Calculated properties

Calculations on the reaction [CHO2]* + HfCl4 → Cl* + [CHO2]HfCl3* at a full inhibitor layer of HCOOH (bound by HCOOH → CHO2* + ½ H2; 7.4 per nm²) on clean W(110) surface (surface cell area 1.48 nm², p = 10 Pa) with transition-state theory on optB88-vdW//r²SCAN+rVV10 (remark: not checked against measurements; from a constrained structure, not a true saddle; the product can fall back, so it assumes a further step that takes 1 s; with estimated vibrations) yield a lg(r_net / s⁻¹) per site, competing pathways excluded, T = 150 °C of -22.4, a lg(r_net / s⁻¹) per site, competing pathways excluded, T = 250 °C of -18.2 and a lg(r_net / s⁻¹) per site, competing pathways excluded, T = 350 °C of -17.0.

With transition-state theory on HSE06-D3(BJ)//r²SCAN+rVV10, we obtain for the reaction [C2H3O2]H* + Hf(NMe2)4 → [C2H3O2]Hf(NMe2)3* + HNMe2 (Hf(NMe2)4 = tetrakis(dimethylamido)hafnium) at a full inhibitor layer of acetic acid (bound by AcOH + OH* → C2H3O2* + H2O; 3.9 per nm²) on amorphous Ta2O5 with 4.7 OH/nm² (surface cell area 1.27 nm², p = 10 Pa) (remark: not checked against measurements; an upper limit; one patch of a glass that a learned potential made; the slab has a lower form; with estimated vibrations) a lg(r_net / s⁻¹) per site, competing pathways excluded, T = 150 °C of 4.1, a lg(r_net / s⁻¹) per site, competing pathways excluded, T = 250 °C of 4.1 and a lg(r_net / s⁻¹) per site, competing pathways excluded, T = 350 °C of 4.0.

With transition-state theory on r²SCAN+rVV10, we obtain for the reaction OctPO3H2 → C8H18O3P* + H* (by O-H scission, opening one of the surface's Si-O bonds; OctPO3H2 = octylphosphonic acid) on amorphous SiO2 with 4.1 OH/nm² (surface cell area 2.90 nm², p = 10 Pa) (remark: this method missed its lab check on sticking probabilities; a lower path may exist; one patch of a glass that a learned potential made; the product can fall back, so it assumes a further step that takes 1 s; the slab has a lower form) a lg(r_net / s⁻¹) per site, competing pathways excluded, T = 150 °C of 1.4, a lg(r_net / s⁻¹) per site, competing pathways excluded, T = 250 °C of 0.3, a lg(r_net / s⁻¹) per site, competing pathways excluded, T = 350 °C of -2.5 and a lg(r_net / s⁻¹) per site, competing pathways excluded, T = 450 °C of -4.6.

Calculations on the reaction C5H7O2* + H* → Hacac at a full inhibitor layer of acetylacetone (enol) (bound by Hacac + OH* → C5H7O2* + H2O; 2.0 per nm²) on amorphous TiO2 with 4.1 OH per nm² (1.46 nm² cell) with transition-state theory on ωB97M-V//r²SCAN+rVV10 (remark: r2SCAN+rVV10 missed its lab check on layers' densities and losses; a higher saddle may lie on the way; one patch of a glass that a learned potential made; the loss may only thin the layer) yield a lg(r_net / s⁻¹) per site, competing pathways excluded, T = 150 °C of -4.1, a lg(r_net / s⁻¹) per site, competing pathways excluded, T = 250 °C of 0.2, a lg(r_net / s⁻¹) per site, competing pathways excluded, T = 350 °C of 3.1 and a lg(r_net / s⁻¹) per site, competing pathways excluded, T = 450 °C of 5.2.

With transition-state theory on rev-vdW-DF2//r²SCAN+rVV10, we obtain for the reaction Mo(CO)6 → Mo(CO)5* + CO* on bare Mo(110) (1.12 nm² cell, gas at 10 Pa) (remark: this method missed its lab check on sticking probabilities; a higher saddle may lie on the way; the adsorbed molecule has a nearly broken bond) a lg(r_net / s⁻¹) per site, competing pathways excluded, T = 150 °C of 4.2, a lg(r_net / s⁻¹) per site, competing pathways excluded, T = 250 °C of 4.1, a lg(r_net / s⁻¹) per site, competing pathways excluded, T = 350 °C of 4.1 and a lg(r_net / s⁻¹) per site, competing pathways excluded, T = 450 °C of 3.9.

With transition-state theory on rev-vdW-DF2//r²SCAN+rVV10, we obtain for the reaction [C5H13O2Si]* + Ru(tmm)(CO)3 → [C5H13O2Si]Ru(tmm)(CO)2* + CO (Ru(tmm)(CO)3 = tricarbonyl(trimethylenemethane)ruthenium) at a full inhibitor layer of trimethoxy(propyl)silane (bound by Si(nPr)(OMe)3 + H* → SiC5H13O2* + CH4O; 2.5 per nm²), less one molecule per cell, on amorphous HfO2 with 6.7 OH per nm² (1.19 nm² cell, gas at 10 Pa) (remark: not checked against measurements; an unconfirmed saddle; one patch of a glass that a learned potential made; with estimated vibrations) a lg(r_net / s⁻¹) per site, competing pathways excluded, T = 150 °C of -17.2, a lg(r_net / s⁻¹) per site, competing pathways excluded, T = 250 °C of -14.3 and a lg(r_net / s⁻¹) per site, competing pathways excluded, T = 350 °C of -12.2.

Calculations on the reaction HfCl4 → HfCl3* + Cl* at a full inhibitor layer of (dimethylamino)trimethylsilane (bound by SiMe3(NMe2) → SiC5H14N* + ½ H2; 1.9 per nm²), less one molecule per cell, on clean Ru(0001) surface (surface cell area 1.57 nm², p = 10 Pa) with transition-state theory on optB88-vdW//r²SCAN+rVV10 (remark: not checked against measurements; the product can fall back, so it assumes a further step that takes 1 s; with estimated vibrations) yield a lg(r_net / s⁻¹) per site, competing pathways excluded, T = 150 °C of -3.5, a lg(r_net / s⁻¹) per site, competing pathways excluded, T = 250 °C of -2.7 and a lg(r_net / s⁻¹) per site, competing pathways excluded, T = 350 °C of -2.2.

With transition-state theory on rev-vdW-DF2//r²SCAN+rVV10, we obtain for the reaction Ru(C6H6)(chd) → Ru(chd)* + C6H6* (and then C6H6 leaves to the gas; Ru(C6H6)(chd) = (benzene)(1,3-cyclohexadiene)ruthenium) on bare TiN(100) surface (surface cell area 1.16 nm², p = 10 Pa) (remark: this method missed its lab check on sticking probabilities; a higher saddle may lie on the way; an upper limit; the adsorbed molecule has a nearly broken bond) a lg(r_net / s⁻¹) per site, competing pathways excluded, T = 150 °C of 4.2, a lg(r_net / s⁻¹) per site, competing pathways excluded, T = 250 °C of 4.1, a lg(r_net / s⁻¹) per site, competing pathways excluded, T = 350 °C of 3.9 and a lg(r_net / s⁻¹) per site, competing pathways excluded, T = 450 °C of 3.5.

Calculations on the reaction Hf(OtBu)4 → Hf(OtBu)3* + OtBu* (Hf(OtBu)4 = tetrakis(tert-butoxo)hafnium) on amorphous WO3 with 4.1 OH per nm² (a model of tungsten's native oxide) (1.46 nm² cell, gas at 10 Pa) with transition-state theory on ωB97M-V//r²SCAN+rVV10 (remark: r2SCAN+rVV10 missed its lab check on sticking probabilities; a higher saddle may lie on the way; one patch of a glass that a learned potential made; the product can fall back, so it assumes a further step that takes 1 s; with estimated vibrations) yield a lg(r_net / s⁻¹) per site, competing pathways excluded, T = 150 °C of -2.3, a lg(r_net / s⁻¹) per site, competing pathways excluded, T = 250 °C of -4.9, a lg(r_net / s⁻¹) per site, competing pathways excluded, T = 350 °C of -7.1 and a lg(r_net / s⁻¹) per site, competing pathways excluded, T = 450 °C of -8.7.

Calculations on the reaction Ru(tmm)(CO)3 → Ru(tmm)(CO)2* + CO* (Ru(tmm)(CO)3 = tricarbonyl(trimethylenemethane)ruthenium) at a full inhibitor layer of ethanethiol (bound by EtSH → C2H5S* + ½ H2; 6.1 per nm²), less one molecule per cell, on clean Cu(111) surface (surface cell area 1.48 nm², p = 10 Pa) with transition-state theory on r²SCAN+rVV10 (remark: not checked against measurements; a surface atom is drawn up, over an unknown barrier; from a constrained structure, not a true saddle; the product can fall back, so it assumes a further step that takes 1 s; with estimated vibrations) yield a lg(r_net / s⁻¹) per site, competing pathways excluded, T = 150 °C of -24.5, a lg(r_net / s⁻¹) per site, competing pathways excluded, T = 250 °C of -22.3 and a lg(r_net / s⁻¹) per site, competing pathways excluded, T = 350 °C of -20.8.

Calculations on the reaction [C2H3O2]* + Ru(tmm)(CO)3 → [C2H3O2]Ru(tmm)(CO)2* + CO (Ru(tmm)(CO)3 = tricarbonyl(trimethylenemethane)ruthenium) at a full inhibitor layer of acetic acid (bound by AcOH + OH* → C2H3O2* + H2O; 4.5 per nm²) on monoclinic ZrO2(-111), hydroxylated (4.5 bridging OH per nm²) (surface cell area 1.33 nm², p = 10 Pa) with transition-state theory on HSE06-D3(BJ)//r²SCAN+rVV10 (remark: not checked against measurements; with estimated vibrations) yield a lg(r_net / s⁻¹) per site, competing pathways excluded, T = 150 °C of -17.9, a lg(r_net / s⁻¹) per site, competing pathways excluded, T = 250 °C of -14.6 and a lg(r_net / s⁻¹) per site, competing pathways excluded, T = 350 °C of -12.4.

Calculations on the reaction O-H* + Hf(OtBu)4 → O-Hf(OtBu)3* + tBuOH (Hf(OtBu)4 = tetrakis(tert-butoxo)hafnium) on amorphous MoO3 with an OH density of 4.1 nm⁻², as a model of native Mo oxide (surface cell area 1.46 nm², p = 10 Pa) with transition-state theory on rev-vdW-DF2//r²SCAN+rVV10 (remark: this method missed its lab check on sticking probabilities; a structure isn't fully relaxed; an upper limit; no saddle was found; one patch of a glass that a learned potential made; with estimated vibrations) yield a lg(r_net / s⁻¹) per site, competing pathways excluded, T = 150 °C of 4.1, a lg(r_net / s⁻¹) per site, competing pathways excluded, T = 250 °C of 4.0, a lg(r_net / s⁻¹) per site, competing pathways excluded, T = 350 °C of 3.8 and a lg(r_net / s⁻¹) per site, competing pathways excluded, T = 450 °C of 3.0.

With transition-state theory on ωB97M-V//r²SCAN+rVV10, we obtain for the reaction [C2H3O2]* + RuCpEt(CO)2 → [C2H3O2]Ru(C5H5)Et(CO)* + CO (RuCpEt(CO)2 = dicarbonyl(cyclopentadienyl)(ethyl)ruthenium) at a full inhibitor layer of acetic acid (bound by AcOH + NH2* → C2H3O2* + NH3; 4.3 per nm²), less one molecule per cell, on a-Si3N4 slab terminated by NH2 (4.3 nm⁻²) and NH (4.3 nm⁻²) (surface cell area 1.16 nm², p = 10 Pa) (remark: not checked against measurements; an unconfirmed saddle; its edge-sharing tetrahedra may be unusually reactive; one patch of a glass that a learned potential made; the slab has a lower form; with estimated vibrations) a lg(r_net / s⁻¹) per site, competing pathways excluded, T = 150 °C of -24.7, a lg(r_net / s⁻¹) per site, competing pathways excluded, T = 250 °C of -20.6 and a lg(r_net / s⁻¹) per site, competing pathways excluded, T = 350 °C of -17.7.

Calculations on the reaction O-[C3H9Si]* + MoCl5 → O-MoCl4* + [C3H9Si]Cl at a full inhibitor layer of (dimethylamino)trimethylsilane (bound by SiMe3(NMe2) + H* → SiC3H9* + C2H7N; 2.5 per nm²), less one molecule per cell, on amorphous Si2N2O with 1.7 NH2, 3.4 OH and 3.4 NH per nm² (1.18 nm² cell, gas at 10 Pa) with transition-state theory on HSE06-D3(BJ)//r²SCAN+rVV10 (remark: not checked against measurements; its edge-sharing tetrahedra may be unusually reactive; its electronic state is in doubt; one patch of a glass that a learned potential made; the slab has a lower form; with estimated vibrations) yield a lg(r_net / s⁻¹) per site, competing pathways excluded, T = 250 °C of -17.6, a lg(r_net / s⁻¹) per site, competing pathways excluded, T = 400 °C of -14.4 and a lg(r_net / s⁻¹) per site, competing pathways excluded, T = 550 °C of -12.4.

Calculations on the reaction Si-H* + GeH4 → Si-GeH3* + H2 on H-passivated Si(100)-2×1 with each dimer atom bonded to one H (surface cell area 1.18 nm², p = 10 Pa) with transition-state theory on r²SCAN+rVV10 (remark: this method missed its lab check on sticking probabilities; a lower path may exist; an upper limit; with estimated vibrations) yield a lg(r_net / s⁻¹) per site, competing pathways excluded, T = 150 °C of -23.3, a lg(r_net / s⁻¹) per site, competing pathways excluded, T = 250 °C of -18.4, a lg(r_net / s⁻¹) per site, competing pathways excluded, T = 350 °C of -15.1 and a lg(r_net / s⁻¹) per site, competing pathways excluded, T = 450 °C of -12.6.

Calculations on the reaction O-H* + Ru(tmm)(CO)3 → O-Ru(CO)3(tmm·H)* (Ru(tmm)(CO)3 = tricarbonyl(trimethylenemethane)ruthenium) at a full inhibitor layer of acetylacetone (enol) (bound by Hacac + OH* → C5H7O2* + H2O; 2.8 per nm²) on native copper oxide modeled as Cu2O(100) with 5.6 bridging OH nm⁻² (surface cell area 1.43 nm², p = 10 Pa) with transition-state theory on r²SCAN+rVV10 (remark: not checked against measurements; a higher saddle may lie on the way; from a constrained structure, not a true saddle; the product can fall back, so it assumes a further step that takes 1 s; the true top may be higher; with estimated vibrations) yield a lg(r_net / s⁻¹) per site, competing pathways excluded, T = 150 °C of -34.9, a lg(r_net / s⁻¹) per site, competing pathways excluded, T = 250 °C of -30.9 and a lg(r_net / s⁻¹) per site, competing pathways excluded, T = 350 °C of -28.2.

Calculations on the reaction APTES → C9H22NO3Si* + H* (by N-H scission; APTES = (3-aminopropyl)triethoxysilane) on amorphous Al2O3 with 7.2 OH/nm² (surface cell area 1.11 nm², p = 10 Pa) with transition-state theory on ωB97M-V//r²SCAN+rVV10 (remark: r2SCAN+rVV10 missed its lab check on sticking probabilities; crowded by its periodic images; one patch of a glass that a learned potential made; the product can fall back, so it assumes a further step that takes 1 s; the slab has a lower form; with estimated vibrations) yield a lg(r_net / s⁻¹) per site, competing pathways excluded, T = 150 °C of -15.4, a lg(r_net / s⁻¹) per site, competing pathways excluded, T = 250 °C of -12.7, a lg(r_net / s⁻¹) per site, competing pathways excluded, T = 350 °C of -10.8 and a lg(r_net / s⁻¹) per site, competing pathways excluded, T = 450 °C of -10.9.